Simulation summary

Within DFT (r2SCAN), Ti3Rh2In3 in P-62m is found to have a C11 of 230 GPa, a C12 of 109 GPa, a C13 of 88.4 GPa, a C33 of 197 GPa and a C44 of 64.7 GPa.
Within DFT (r2SCAN), Ba2Sr8Pd in P-1 is found to have a C24 of -0.1 GPa, a C25 of 0.1 GPa, a C26 of 0.6 GPa, a C34 of 0.0 GPa, a C35 of 0.3 GPa and a C36 of 2.7 GPa.
B2 Ho2 Na2 O10 Te1 in P21/c was studied in DFT (r2SCAN), where its C46 equals 3.0 GPa.
Within r²SCAN+rVV10, Cs2SnI6 in Fm-3m is found to have a C11 of 20.0 GPa, a C12 of 11.1 GPa and a C44 of 10.3 GPa.